First-principles data

Calculations on Rh2AlIn (R-3m, no. 166) (4:4 superlattice) with PBEsol yield a mean atomic volume of 14.8 A^3/atom.
Calculations on Zn2Cd2SeTe3 (R3m, no. 160) (2:2 superlattice) with HLE17 yield a calculated Eg of 1.36 eV.
Calculations on Ni2Al3 (I4/mmm, no. 139) with PBEsol+DMFT yield a calculated Eg of 0.00 eV.
With EAM (force field), we obtain for WFePt2 (P4/mmm, no. 123) a G_Hill of 50.06 GPa, a modulus of elasticity (Hill average) of 138.5 GPa, a single-crystal elastic constant C11 of 312.4 GPa, a single-crystal elastic constant C12 of 111.6 GPa, a single-crystal elastic constant C13 of 175.9 GPa and a single-crystal elastic constant C33 of 224.7 GPa.
Calculations on AmI3 (americium triiodide) (P6_3/m, no. 176) with HSE06 yield a magnetic moment of 1.50 μB per atom.
With HISS, we obtain for Ba2Co3Rh3Pb4 (P6/mmm) (2 + 2 superlattice) a magnetic moment of 0.55 μB per atom.
With SevenNet-l3i5 (machine-learned potential), we obtain for Sc3BiSeS (Pmmm, no. 47) (1:1 superlattice) a ΔEf of -1.34 eV/atom.
Calculations on Ga2AlInPAs3 (Pm) (1 + 1 superlattice) with vdW-DF-C09 yield a calculated Eg of 0.61 eV.